DFT results

compound; case; functional; remark; greatest force pulling the departing fragment back [eV/Å]; rise of the departing fragment at the greatest force [Å]
α-cristobalite SiO2(101) with 4.9 F per nm², then modified (O replaced by 2 F: 0.6 per nm²); recoil ejection of Si from the surface, kick along the outward normal to the Si atom and not to its ligands, which has 2 Si-O and 2 Si-F bonds to the surface or its ligands and lies 1.00 Å below the highest atom, 1.63 nm² cell at 0 K, one trajectory after a recoil of 20.26 eV, the departing fragment being the kicked atoms with any ligands that hung on them, less any that have broken away; r2SCAN molecular dynamics; -; 7.98; 0.32
Br-modified hydroxylated m-HfO2(-111) (2.3 terminal + 2.3 bridging OH/nm², 0.8 OH/nm² replaced by Br); recoil ejection of Hf from the surface, kick along the outward normal to the Hf atom, which has 6 Hf-O and 1 Hf-Br bonds to the surface and lies 2.12 Å below the highest atom, 1.31 nm² cell at 0 K, one trajectory after a recoil of 22.12 eV, the departing fragment being the kicked atoms with any ligands that hung on them, less any that have broken away; r2SCAN molecular dynamics; -; 8.27; 2.21
bixbyite In2O3(111) fluorinated with 3.4 bridging F per nm²; recoil ejection of InF from the surface, In at z_top − 1.50 Å (z_top = highest atom), InF kicked as one unit along the outward normal with its shared ligands, bonded to the surface via 3 In-O, 2 In-F and 2 F-In, A = 1.78 nm², T = 0 K, 12.94 eV recoil, single trajectory, fragment = kicked atoms + ligands that went with them − any that came off; r2SCAN molecular dynamics; -; 5.37; 0.75
rearranged form of amorphous InGaZnO4 with OH, then modified (OH replaced by Cl: 3.4 per nm²); recoil ejection of Zn from the surface, kick along the outward normal to the Zn atom, which has 3 Zn-O and 1 Zn-Cl bonds to the surface and lies 1.79 Å below the highest atom, 1.16 nm² cell at 0 K, one trajectory after a recoil of 14.59 eV, the departing fragment being the kicked atoms with any ligands that hung on them, less any that have broken away; r2SCAN molecular dynamics; a learned potential made the glass; 3.57; 2.96
Si0.5Ge0.5(100)-(2 × 1) with singly H-capped dimer atoms and 6.5 × 10¹⁴ cm⁻² of H replaced by F; recoil ejection of F from the surface, kick along the outward normal to the F atom, which has 1 F-Si bond to the surface and is outermost, 1.22 nm² cell at 0 K, one trajectory after a recoil of 4.745 eV, the departing fragment being the kicked atoms with any ligands that hung on them, less any that have broken away; r2SCAN molecular dynamics; may be off, as the trajectory didn't conserve energy well; 4.58; 1.29